When the (012) MgAl₆GeP₈ surface (Pm) is calculated with r²SCAN, the surface energy per unit area is 0.90 J/m^2.

We ran HSE06 on Zn2AlVN4 (Pc) and found that its computed min. direct gap is 3.62 eV.

We ran DD-r2SCANH with spin-orbit coupling on CaY2ZrS6 (C2/m) and found that its computed energy band gap is 3.02 eV.

We ran HSE06 on ZnWN2 (P63mc) and found that its computed min. direct gap is 1.92 eV and its computed energy gap including spin-orbit interaction is 0.35 eV.

When CoHf4(AsO4)6 (R-3) is calculated with r2SCAN+U (remark: the magnetic order is undecided), the maximum local magnetic moment is 2.69 μ_B, the net magnetization is 0.07 T and the energy gain of the FM state over the most stable alternative spin configuration is 0.0 meV per magnetic atom.

When ZrTa₅C₅ (C2/m) is calculated with r²SCAN, the bulk modulus K is 286 GPa.

When Hf₄AsTe₇ (P3m1) is calculated with r²SCAN, the atomic volume is 31.0 Å3/atom.

We ran r²SCAN on Ag3TaS4 (I-42m) and found that its density is 5.58 g/cm³, its energy above the lowest-energy combination of other phases is 12 meV per atom and its cohesive energy of the solid is 4.11 eV/atom.

We ran r²SCAN on Hf₅C₄S₂ (P3̄m1) and found that its atomic volume is 15.0 Å3/atom.

When CaY6TcSi8O28 (P1) is calculated with r²SCAN, the enthalpy of formation is -3.28 eV/atom.

We ran HSE06 on TlGa₃Mo₃O₁₁ (P6₃mc) and found that its computed energy band gap is 2.25 eV.

We ran r²SCAN on A15 Nb₃Pt (Pm3̄n) and found that its G is 87 GPa and its E is 231 GPa.

When Hg5In2S8 (I-4m2) is calculated with r2SCAN+rVV10, the atomic volume is 25.3 Å3/atom.

When NaCaSb (P4/nmm) is calculated with r2SCAN+rVV10, the enthalpy of formation is -0.82 eV/atom.

We ran the study of a defect (r2SCAN, against HSE06's band edges) on As on Se's site in Ag2MgSiSe3S (Cm) and found that its E_f(defect) at EF = (EV + EC)/2 for the most favorable chemical potentials is 0.96 eV.

When Ti₇C₆ (R3̄) is calculated with r²SCAN, the magnetic moment is 0.00 μB per atom.

When Ti2MoAl (Pmma) is calculated with r²SCAN, the enthalpy of formation is -0.35 eV/atom.

We ran r²SCAN on the (112̄2) Ca₆RhCu₃Zn₂As₆ surface (P6̄2m) and found that its surface energy per unit area is 0.89 J/m^2.

When NaAuIn₃Sn (Cmcm) is calculated with r²SCAN, the bulk modulus K is 50 GPa.

We ran HSE06 on BaTh(BO3)2 (R-3) and found that its computed min. direct gap is 6.13 eV.

When NaTe₂ (I4/mcm) is calculated with r²SCAN, the bulk modulus K is 27 GPa.

We ran r2SCAN+rVV10 on CdZnAsI (Pna21) and found that its density is 5.31 g/cm³, its energy above the lowest-energy combination of other phases is 17 meV per atom and its cohesive energy of the solid is 2.25 eV/atom.

When MgGa₂SnAs₄ (I4̄2m) is calculated with HSE06, the computed min. direct gap is 1.17 eV.

We ran derived from HSE06, and from the study of doping limits (r2SCAN, against HSE06's band edges) on rock-salt ZnO (Fm-3m) and found that its energy difference between the n-type and p-type doping limits is 2.46 eV.